DFT results

bixbyite In2O3 (Ia-3), vacancy of In, charge +1, spin 1, on the In site with 6 O at a mean 2.19 Å, about C1 symmetry, nucleus: In with 6 O at 2.11 to 2.23 Å, 2.18 Å from the atom with the most spin
functional: DD-PBE0 on HSE06 geometries
remark: a lower, rearranged state exists; the state is in doubt; the isotropic part lacks core polarization
isotropic ¹¹⁵In hyperfine coupling a: -41.8 MHz
axial ¹¹⁵In hyperfine coupling b (A∥ = a + 2b): -0.96 MHz

ZnGaInO4 (P2/m), zinc divacancy, Ga and Zn ordered in rows, charge -1, spin 1/2, about C1 symmetry, nucleus: In with 6 O at 2.07 to 2.30 Å, 3.9 Å from the atom with the most spin
functional: PBEsol on HSE06 geometries
remark: the isotropic part lacks core polarization
isotropic ¹¹⁵In hyperfine coupling a: -7.72 MHz
axial ¹¹⁵In hyperfine coupling b (A∥ = a + 2b): 0.22 MHz